Calculated properties

## tetragonal Ba1 Pt2 Zn9 (I4$_1$/amd, tetragonal)
r2SCAN results
permittivity at 633 nm (ε1): -10
permittivity at 633 nm (ε2): 20

## Na2CePuS4 (P2/m)
HSE06 results
computed band gap: 2.70 eV

## monoclinic Cd1 Hg1 Se2 (Cm, monoclinic)
r²SCAN+rVV10 shifted to the HSE06 gap results
refractive index at long wavelengths: 2.88
electronic permittivity: 8.29
refractive index at 589 nm: 2.80
birefringence at long wavelengths: 0.035
birefringence at 589 nm: 0.021
onset of direct absorption at 1 per μm: 0.71 eV

## Sr3UZr2N6 (C2/m)
r2SCAN results
resistivity times mean free path along worst axis: 36.2 ×10⁻¹⁶ Ω m²